β-Si3N4(0001) (6.0 NH2, 6.0 NH per nm²) after NH2 → F exchange at 4.0 per nm², one impact of a neutral 25 eV Ar atom, perpendicular impact on a slab at 0 K, lateral offsets of 1.43 Å from F lying 0.2 Å below the uppermost host atom and 1.64 Å from H lying 0.8 Å below it, depth negative above that atom by r²SCAN molecular dynamics (remark: one trajectory, not a mean) => projectile depth d(t = 1.2 fs) -2.70 Å, projectile depth d(t = 7.1 fs) -2.05 Å, projectile depth d(t = 13 fs) -1.40 Å, projectile depth d(t = 19 fs) -0.78 Å, projectile depth d(t = 26.9 fs) -0.10 Å, projectile depth d(t = 31.4 fs) 0.18 Å
clean amorphous Al2O3 surface, one impact of a neutral 35 eV Ar atom, perpendicular impact on a slab at 0 K, lateral offsets of 0.79 Å from O lying 0.6 Å below the uppermost host atom and 0.88 Å from Al lying 1.2 Å below it, depth negative above that atom by r²SCAN molecular dynamics (remark: one trajectory, not a mean; a learned potential made the glass) => projectile depth d(t = 42.8 fs) 0.25 Å, projectile depth d(t = 66.4 fs) 0.08 Å, projectile depth d(t = 109.7 fs) -0.63 Å, projectile depth d(t = 130.4 fs) -1.07 Å, projectile depth d(t = 149.7 fs) -1.48 Å, projectile depth d(t = 191 fs) -2.38 Å
Si(111), with one Cl on each top Si atom, one impact of a neutral 50 eV Ar atom, incident along the normal, aimed at a point 0.1 Å from the highest Si atom, on a line that passes 0.10 Å from Cl 2.1 Å above the top and 0.10 Å from Si at the top, slab at 0 K, depths below the host's highest atom, negative above it by r²SCAN molecular dynamics (remark: the slab is thin for this impact; one trajectory, not a mean) => projectile depth d(t = 47.3 fs) -3.28 Å, projectile depth d(t = 72.2 fs) -3.71 Å, projectile depth d(t = 98.8 fs) -4.19 Å, projectile depth d(t = 123.9 fs) -4.65 Å, projectile depth d(t = 150.9 fs) -5.16 Å, projectile depth d(t = 177.9 fs) -5.67 Å
clean TiN(100), one impact of a neutral 50 eV Ar atom, incident perpendicular to a 0 K slab, targeted 0.1 Å from the middle of the widest opening between the top atoms, undeflected path passing 1.40 Å from one top N atom and 1.58 Å from another, depths positive below and negative above the uppermost host atom by r²SCAN molecular dynamics (remark: one trajectory, not a mean) => projectile depth d(t = 0.8 fs) -3.82 Å, projectile depth d(t = 5 fs) -3.17 Å, projectile depth d(t = 9.2 fs) -2.52 Å, projectile depth d(t = 13.4 fs) -1.87 Å, projectile depth d(t = 17.8 fs) -1.23 Å, projectile depth d(t = 22.8 fs) -0.59 Å
monolayer hexagonal BN (h-BN), freestanding, one impact of a neutral 35 eV Ar atom, incident along the normal, aimed at a point 0.1 Å from the middle of the widest gap between the top atoms, on a line that passes 1.35 Å from N at the top and 1.38 Å from B at the top, slab at 0 K, depths below the host's highest atom, negative above it by r²SCAN molecular dynamics (remark: one trajectory, not a mean) => projectile depth d(t = 66.9 fs) -0.57 Å, projectile depth d(t = 92.5 fs) -1.17 Å, projectile depth d(t = 114.2 fs) -1.81 Å